Simulation summary

lithium yttrium tungstate (LiYW$_{2}$O$_{8}$) (#13) by DFT (r2SCAN) → zz component of the Li electric-field-gradient tensor in its principal axis system 0.114 ×10²¹ V/m², EFG asymmetry (Li) 0.80, Li quadrupolar coupling constant C$_{Q}$ (absolute value) 0.110 MHz, highest pure quadrupole resonance frequency of lithium 0.060 MHz, zz component of the Y electric-field-gradient tensor in its principal axis system 6.48 ×10²¹ V/m², EFG asymmetry (Y) 0.80